Calculated properties

1. Na3AlS3 [P21/c]: r²SCAN+rVV10 density 2.10 g/cm³, energy above competing phases 13 meV/atom, cohesive energy 3.73 eV/atom